First-principles data

Within PET-OMat-S (machine-learned potential), Nb4CoNi3Ge4 (I-42m, #121) is found to have a bulk elastic modulus of 184 GPa. Ge2CuS3 (P-3m1, #164) was studied in PET-OMAD-S (machine-learned potential), where its bulk elastic modulus equals 87 GPa. ordered Ru2Si0.5Ge0.5 (Pmc21, #26) was studied in MACE-MPA-0 (machine-learned potential), where its bulk elastic modulus equals 294 GPa. Within PET-OMat-S (machine-learned potential), Ta2W3Ti2 (R-3m, #166) is found to have a bulk elastic modulus of 190 GPa. TaW6Co (P4/mmm, #123) was studied in SevenNet-0 (machine-learned potential), where its bulk elastic modulus equals 285 GPa. Ge7Si2C (R3m, #160) was studied in PET-OMat-S (machine-learned potential), where its bulk elastic modulus equals 70 GPa. TaCo (R-3m, #166) was studied in r2SCAN (remark: doubtful: the cell is unstable against strain in DFT), where its bulk elastic modulus equals 180 GPa. Cd3PdGa3Sn2 (P-62m, #189) was studied in PET-MAD-S 1.6 (machine-learned potential), where its bulk elastic modulus equals 60 GPa. AgSn2Sb (P4/mmm, #123) was studied in MACE-MPA-0 (machine-learned potential), where its bulk elastic modulus equals 46 GPa. Within SevenNet-0 (machine-learned potential), KCaSn2O6 (Cmmm, #65) is found to have a bulk elastic modulus of 125 GPa. Within MACE-MPA-0 (machine-learned potential), ZrV3O8 (Cm) is found to have a bulk elastic modulus of 133 GPa. Within EAM (force field), TiPt7 (Fm-3m, #225) is found to have a bulk elastic modulus of 252 GPa. WRuCoAl (Pmmm) was studied in PBEsol, where its bulk elastic modulus equals 252 GPa. CoAu7 (Fm-3m, #225) was studied in EAM (force field) (remark: not the ground state), where its bulk elastic modulus equals 175 GPa. Within PBEsol, ordered Ge0.25Si0.75 (P-4m2, #115) (keeping the SnSi3 lattice) is found to have a bulk elastic modulus of 49 GPa. PtAg5 (P-62m, #189) was studied in MACE-MPA-0 (machine-learned potential), where its bulk elastic modulus equals 102 GPa.